r²SCAN predicts that an In atom (with a share of the trapped electrons; neighbours O at 2.10, 2.14, 2.27, 2.28 and 2.35 Å; nearest metal Ga at 3.02 Å; 2.06 Å from the defect) at an O vacancy (charge 0; the missing O was bonded to 2 In and 1 Ga; nearest metals In at 1.7 Å, In at 2.1 Å, Ga at 2.4 Å, Ga at 3.1 Å and Ga at 3.4 Å) in InGaZnO4 quenched into the amorphous state at 270 K ps⁻¹ (remark: not checked against measurements; a learned potential made the glass; the structure isn't a minimum in HSE06; with the core hole its sign may differ) has an initial-state contribution to the In 1s binding energy shift from the average over In atoms in the defect-free film of 0.28 eV and an initial-state indium 1s core-electron binding energy minus that of the same atom without the defect of 0.47 eV.